Calculated properties

Task: estimate the HSE06 result for Tl2Ti4O9 in No. 2.
Answer: calculated E_g (direct) 3.93 eV

Q: What does HSE06 give for RbPaAs2 in No. 166?
A: The calculated E_g (direct) is 2.01 eV and the calculated E_gap with SO coupling is 1.83 eV.

Task: estimate the HSE06 result for Gd2AlO3N in No. 107.
Answer: calculated E_g (direct) 2.37 eV

Q: What does HSE06 give for Li2CoN in P4/mmm?
A: The calculated E_g (direct) is 1.94 eV.

Task: estimate the HSE06 result for InAl2P3 in Cmc21.
Answer: calculated E_g (direct) 2.73 eV

Q: What does r2SCAN+rVV10 give for P2Te3 in No. 14?
A: The calculated E_g (direct) is 1.23 eV.

Q: What does HSE06 give for Na2LiSn3N3 in No. 36?
A: The calculated E_g (direct) is 1.90 eV.

Q: What does HSE06 give for ScAlSeS2 in Cmc21?
A: The calculated E_g (direct) is 2.66 eV, the density is 2.87 g/cc and the energy relative to competing phases is 24 meV/atom.

Task: estimate the HSE06 result for Li3Al2H9 in No. 176.
Answer: calculated E_g (direct) 4.76 eV

Q: What does r2SCAN+U give for Ca3MoO6 in No. 167?
A: The calculated E_g (direct) is 2.89 eV.

Q: What does HSE06 give for Bi3Mn2SbSeS7 in No. 8?
A: The calculated E_g (direct) is 2.13 eV.

Task: estimate the HSE06 result for HfMo2O8 in No. 148.
Answer: calculated E_g (direct) 5.13 eV

Q: What does r2SCAN+U+rVV10 give for Cu3Ta2O8 in P-1?
A: The calculated E_g (direct) is 1.96 eV.

Task: estimate the HSE06 result for Rb4Nb4Mo3O14 in No. 174.
Answer: calculated E_g (direct) 2.42 eV

Task: estimate the HSE06 result for KSc(CO3)2 in No. 122.
Answer: calculated E_g (direct) 6.74 eV

Task: estimate the HSE06 result for hexagonal SrNiO3 in No. 194.
Answer: calculated E_g (direct) 3.21 eV